We ran DFT-r2SCAN on orthorhombic MgZnSnO₄ (Imma) and found that its theoretical maximum gap around the Fermi energy is 2.150 eV and its theoretical ε(lowest unoccupied) − ε(highest occupied) is 2.150 eV.